{"compound": "amorphous indium gallium zinc oxide with an atomic ratio of In:Ga:Zn = 5:1:3", "system": "H atom (of a hydroxyl; nearest O at 0.982 and 1.88 Å; its O has In at 2.20 Å (which has 6 O), In at 2.29 Å (5 O)) at interstitial H (charge -1; as a hydroxyl; nearest metals In at 2.5 Å, In at 2.6 Å, In at 2.6 Å, In at 2.7 Å and Zn at 3.4 Å)", "method": "LAK on r2SCAN geometries", "remark": "such values missed their lab check, which had only other elements; a learned potential made the glass; it may ionize in a larger cell; metals trap two of the electrons, and in HSE06 such forms are almost never as stable as charge +1; includes a lasting rearrangement of the glass", "quadrupole coupling C_Q of ²H [MHz]": 0.240, "field-gradient asymmetry η": 0.09}
{"compound": "hydrogenated amorphous silicon nitride (SiN:H) with 20% H (modelled as Si44N62H26)", "system": "one H2 molecule, at one cell's bottleneck, in a ring of 10 Si and 10 N atoms, centred 1.52 Å from the nearest atom of the undisturbed glass, closest contact H to H 1.73 Å", "method": "r2SCAN+rVV10", "remark": "not checked against measurements; the glass is a bond-switching model", "barrier to permeation (highest point of the easiest path through the glass, relative to the free gas) [eV]": 0.60, "barrier to diffusion (highest point of the easiest path through the glass, relative to the lowest site) [eV]": 0.67, "zero-point correction to the barrier to permeation [eV]": 0.15}
{"compound": "transition state of the gas-phase reaction HfCpCl3 + SiCl(OSiH3)3 → HfCl4 + Si(OSiH3)3(cyclo[CHCHCHCHCH])", "system": "singlet path; second reactant: a molecular model of a chloride; surface modeled: silica", "method": "ωB97X-D3(BJ)", "magnitude of the imaginary frequency [cm-1]": 134, "Cl-Si distance (additional bond between the two reactants) [Å]": 2.70, "Cl-Si Mayer bond order (additional bond between the two reactants)": 0.32, "total Hirshfeld charge on the first reactant's atoms [e]": 0.19}
{"compound": "interstitial C near the interfaces of SiO₂ on 4H-SiC(0001) and (000-1)", "system": "0.9 Å into the amorphous SiO2 from interface 2, the C face, (000-1), of 4H-SiC against SiO2, bonded to 2 O + 1 Si at charge +1, bonded to 2 O + 2 Si at charge -2", "method": "DFT-HSE06", "remark": "one site in one model; one charge is only metastable; includes a wider rearrangement of the stack; the defect moves or rebonds away from this site; not converged with the cell's size; its depth differs with its charge; this method missed its lab check; includes rebonding", "vertical level above valence band of 4H-SiC (charge -2 to -1) [eV]": 1.55, "relaxation energy after the vertical transition (charge -2 to -1) [eV]": 2.37, "mass-weighted displacement ΔQ between the charge states (-1/-2) [amu^½ Å]": 12.6}
{"compound": "C_Si at the (131) twin boundary in C54 TiSi₂", "system": "one solute atom per 0.73 nm², with a the shortest axis and c the longest", "method": "DFT-PBEsol", "remark": "not checked against measurements; the solute relaxes over 1 Å off that site", "segregation energy from a substitutional site in bulk TiSi2 (negative if bound) (most stable site) [eV]": -1.38}
{"compound": "Sn-doped tetragonal Hf₀.₅Zr₀.₅O₂ (P42/nmc) with 6.25% of the cation sites substituted", "system": "clamped to the polar phase's (001) plane at -2% biaxial strain, in its own lowest orientation, one quasi-random Hf15Zr15Sn2O64 cell", "method": "r2SCAN+rVV10", "remark": "the tetragonal cell is distorted, and is tetragonal only on average", "mean Bader charge of Sn [e]": 2.60, "mean Bader charge of Hf [e]": 2.73, "mean Bader charge of Zr [e]": 2.70, "mean Bader charge of O [e]": -1.35}
{"compound": "polar orthorhombic (Pca21) Hf₀.₅Zr₀.₅O₂ with Y on 6.25% of the cation sites and compensating vacancies on 1.56% of the O sites", "system": "(111) film at -2% biaxial strain, one quasi-random Hf15Zr15Y2O63 cell, uniform polarization reversal with the polar and spacer layers swapping roles", "method": "DFT (LDA)", "remark": "not checked against measurements", "switching barrier [meV per formula unit]": 39.6, "energy of the reversed state relative to the start, with the dopants left in place [meV per formula unit]": 21.1, "spontaneous polarization (half the charge switched along c) [μC/cm²]": 54.9}
{"compound": "gas-phase reaction Hhfac → CF3CCC(CF3)O + H2O", "system": "Hhfac: hexafluoroacetylacetone (enol), hfac: hexafluoroacetylacetonate", "method": "transition-state theory on r2SCAN-D4//PBE0-D3(BJ) with Lindemann falloff", "remark": "the same calculation in ωB97M-V missed its lab check on main-group rates", "log10 of the rate constant in s⁻¹ (300 °C, in 100 Pa of N2)": -18.5}
{"compound": "amorphous TiO2 with 4.1 OH per nm²", "system": "tetrakis(dimethylamido)hafnium adsorbed on a full inhibitor layer of aniline (bound by aniline + OH* → C6H6N* + H2O; 2.7 per nm²), 1.46 nm² cell", "method": "transition-state theory on HSE06-D3(BJ)//r2SCAN+rVV10", "remark": "not checked against measurements; one patch of a glass that a learned potential made; with estimated vibrations", "Arrhenius activation energy of molecular desorption (250 °C) [eV]": 2.19, "log10 of the rate constant of molecular desorption in s⁻¹ (150 °C)": -2.5, "log10 of the rate constant of molecular desorption in s⁻¹ (250 °C)": 2.5, "log10 of the rate constant of molecular desorption in s⁻¹ (350 °C)": 5.9}
{"compound": "an O vacancy near the interface of amorphous ZrO2 on amorphous SiO2", "system": "2.7 Å into the amorphous ZrO2 from interface 1, total charge +1, reaction: H in the O vacancy → the vacancy + H on a nearby anion", "method": "DFT-HSE06", "remark": "one path at one site in one model; the products have a lower arrangement; not checked against measurements", "reverse barrier [eV]": 0.34, "reaction energy (final less initial state) [eV]": 2.46}
{"compound": "γ′-Cu₃Al", "system": "r2SCAN structure, axes a < c < b", "method": "DFT-r2SCAN", "ballistic conductance per area (across the (001) plane) [×10¹⁵ S/m²]": 0.933, "ballistic conductance per area (across the (100) plane) [×10¹⁵ S/m²]": 1.05, "ballistic conductance per area (across the (010) plane) [×10¹⁵ S/m²]": 0.941, "ballistic conductance per area (across the (110) plane) [×10¹⁵ S/m²]": 0.997, "ballistic conductance per area (across the (101) plane) [×10¹⁵ S/m²]": 1.01, "ballistic conductance per area (across the (011) plane) [×10¹⁵ S/m²]": 0.959}
{"compound": "gas-phase reaction MoO2Cl2(PH3) → MoO2Cl2 + PH3", "method": "PBE0-D3(BJ)", "Mo-P distance to the leaving ligand in the reactant [Å]": 2.624, "total Wiberg-Mayer bond order to the leaving ligand": 0.45, "relaxed force constant of the bond that breaks [N/m]": 66, "Bader charge on the leaving ligand in the reactant [e]": 0.24, "electronic dissociation energy to unrelaxed fragments [kJ/mol]": 101}